[r2SCAN meta-GGA] ZnCu2Sr2O2S2(1 0 0) slab (I4/mmm), 7.9 Å film: ionization potential = 4.17 eV
[HSE06 hybrid DFT] Ag2NaCl3(0 0 1) slab (I4/mmm), 16.4 Å film: ionization potential = 6.56 eV
[r2SCAN+D3(BJ)] GaRhSe3 (P21/m), sheet, 2 layers: ionization potential = 5.74 eV
[BLYP] cadmium telluride(1 0 1) slab (P42/mnm), 11.9 Å film: ionization potential = 5.14 eV [measured: CdTe (phase not stated): ionisation energy = 5.78 eV (photothreshold)]
[HISS+SOC] CsBr2(1 1 0) slab (I4/mmm), 10.3 Å film: ionization potential = 6.52 eV
[DFT-LDA] CdSbI (P21/m), sheet, 2 layers: ionization potential = 5.33 eV
[HSE06 hybrid DFT] Pd2GeO6, sheet: ionization potential = 9.31 eV
[DFT-LDA] Sn3Nb2S6Se4 (Cm), sheet, 1 layer (remark: doubtful): ionization potential = 5.71 eV
[GGA-PBEsol] Al4PAsSb2(0 1 0) slab (Cm), 10.4 Å film: ionization potential = 5.15 eV
[HISS] Mg2CaP2O8(10-11) slab (P-3), 11.5 Å film: ionization potential = 8.52 eV
[HSE03] Sb2SSe2 (R3m), sheet, 1 layer (remark: doubtful): ionization potential = 6.08 eV
[DFT-LDA] CuCd2P2O8(0 0 1) slab (P-1), 19.5 Å film: ionization potential = 6.83 eV
[r2SCAN meta-GGA] RbCsBr2F2(1 0 0) slab (I4mm), 6.2 Å film: ionization potential = 4.69 eV
[HSE12] ordered SnS1.2Se0.8, sheet: ionization potential = 6.96 eV
[GGA-PBEsol] strontium oxide(10-11) slab (P63/mmc), 6.0 Å film: ionization potential = 4.50 eV
[GGA-PBEsol] scheelite-type yttrium orthovanadate(1 0 1) slab, 4.6 Å film: ionization potential = 6.98 eV
[HISS] PtCaH4(1 1 0) slab (Immm), 12.0 Å film: ionization potential = 6.39 eV
[PBEsol+D3(BJ)] Sr5Se4Te (I4/m), (100) surface, 9.9 Å film: ionization potential = 4.23 eV
[HSE06 hybrid DFT] V2Ti2O7 (P-1), (010) surface, 10.0 Å film: ionization potential = 6.90 eV
[PBEsol+D3(BJ)] RbGeSbBr6(11-20) slab (P312), 7.2 Å film: ionization potential = 5.94 eV
[r2SCAN+D3(BJ)] SnLa2I2 (P-3m1), sheet, 1 layer: ionization potential = 4.63 eV
[GAM] ZnSr2PAs(1 0 0) slab (Cmc21), 6.3 Å film: ionization potential = 3.45 eV
[r2SCAN meta-GGA] AlBa2LiS4(1 0 0) slab (P21/m), 13.7 Å film: ionization potential = 5.38 eV
[r2SCAN meta-GGA] Cu2MgSiS4(1 0 0) slab (I-42m), 5.4 Å film: ionization potential = 5.60 eV